Bi2Sb2Se3Te3 (P2/m), sheet, 2 layers
functional: HSE06+D3
energy of cleavage: 0.26 J/m²

Bi2Sb4Se4Te5 (Cm), sheet, 2 layers
functional: r²SCAN+D3(BJ)
energy of cleavage: 0.32 J/m²